DFT results

| compound | symmetry | method | remark | result |
|---|---|---|---|---|
| Ba3Al2Si2 | Immm | r2SCAN meta-GGA | - | phonon cutoff frequency 369 cm^-1; average phonon frequency 155 cm^-1; Debye temperature from the mean lattice vibrational frequency 298 K; width of the widest forbidden frequency range between phonon bands 20 cm^-1; zero-point energy (ZPE) 28.9 meV per atom; isochoric specific heat capacity (298 K) 0.315 kJ/(kg K) |
| GaVF6 | R-3, no. 148 | r2SCAN+U | - | vibrational Helmholtz free energy at 50 K 58 meV per atom; vibrational Helmholtz free energy at 100 K 56 meV per atom; vibrational Helmholtz free energy at 200 K 47 meV per atom; vibrational Helmholtz free energy at 298 K 29 meV per atom; vibrational Helmholtz free energy at 600 K -64 meV per atom; vibrational Helmholtz free energy at 1000 K -243 meV per atom |
| Ti5B6 | Cmmm, no. 65 | r2SCAN meta-GGA | - | Ti phonon band center 292 cm^-1; B phonon band center 602 cm^-1 |
| anticotunnite Mg2Si | - | r2SCAN meta-GGA | - | root-mean-square displacement of Mg along one axis at 0 K 0.064 angstrom; root-mean-square displacement of Si along one axis at 0 K 0.056 angstrom |
| Ag2In2SiS6 | Cc, no. 9 | r2SCAN meta-GGA | without LO-TO splitting | top zone-centre optical mode 554 cm^-1 |
| Cu2MgSiTe4 | I-42m, no. 121 | r2SCAN+rVV10 | - | vibrational Helmholtz free energy at 50 K 28 meV per atom; vibrational Helmholtz free energy at 100 K 22 meV per atom; vibrational Helmholtz free energy at 200 K -1 meV per atom; vibrational Helmholtz free energy at 298 K -36 meV per atom; vibrational Helmholtz free energy at 600 K -184 meV per atom; vibrational Helmholtz free energy at 1000 K -440 meV per atom |
| La3Ga3Al2SnO14 | P321 | r2SCAN meta-GGA | - | shortest Al–O bond length 1.74 angstrom; shortest Ga–O bond length 1.84 angstrom; shortest Sn–O bond length 2.06 angstrom; shortest La–O bond length 2.44 angstrom |
| HfNiSn half-Heusler | - | r2SCAN meta-GGA | signs depend on the cell's orientation | piezoelectric matrix element e14 (stress-charge form) -0.06 C/m2 |